DFT results

| Crystal | Symmetry | Theory | Remark | Result |
|---|---|---|---|---|
| Rh3Ti2 | No. 139 | r2SCAN | metallic, and in good metals electrons carry most of the heat | bulk-to-shear modulus ratio 4.12; speed of sound (longitudinal) 5.44 km s⁻¹; vt 2.33 km s⁻¹; mean sound velocity vm 2.63 km s⁻¹; θD 320 K; minimum lattice thermal conductivity 0.94 W/m-K |
| In2AuPdBa | No. 129 | r2SCAN | - | size of the Pd NMR quadrupolar coupling CQ 126 MHz; highest zero-field quadrupole resonance frequency of the Pd nuclei 37.7 MHz |